Simulation summary

* gaseous Mo(EtCp)(CO)(NO), name: carbonyl(ethylcyclopentadienyl)(nitrosyl)molybdenum: ωB97M-V//ωB97X-D3(BJ) ground-state spin multiplicity 1
* gaseous LuBr, name: lutetium monobromide: ωB97M-V//ωB97X-D3(BJ) ground-state spin multiplicity 1
* gaseous TeO(OH)⁺, cation of: hydroxooxotellurium: ωB97M-V//ωB97X-D3(BJ) ground-state spin multiplicity 1
* gaseous VOBr2⁻, anion of: dibromooxovanadium: ωB97M-V//ωB97X-D3(BJ) ground-state spin multiplicity 3
* gaseous As(NH2), name: amidoarsenic: ωB97M-V//ωB97X-D3(BJ) (remark: a ground state's spin is unsure) ground-state spin multiplicity 3
* gaseous Fe(PF3)⁺, cation of: (trifluorophosphine)iron: ωB97M-V//ωB97X-D3(BJ) ground-state spin multiplicity 4
* gaseous CoCp(CO)(CNMe), CNMe: methyl isocyanide: ωB97M-V//PBE0-D3(BJ) ground-state spin multiplicity 1
* gaseous Mo(OH)5: ωB97M-V//PBE0-D3(BJ) ground-state spin multiplicity 2
* gaseous Ir(OMe)⁻, anion of: methoxoiridium: ωB97M-V//ωB97X-D3(BJ) (remark: a ground state's spin is unsure) ground-state spin multiplicity 2
* gaseous CI⁺, cation of: iodomethylidyne radical: ωB97M-V//ωB97X-D3(BJ) ground-state spin multiplicity 1
* gaseous Co(triaz)2, triaz: 1,3-diisopropyltriazenido: ωB97M-V//PBE0-D3(BJ) (remark: a ground state's spin is unsure) ground-state spin multiplicity 4
* gaseous SnOCl⁻, anion of: chlorooxotin: ωB97M-V//ωB97X-D3(BJ) ground-state spin multiplicity 1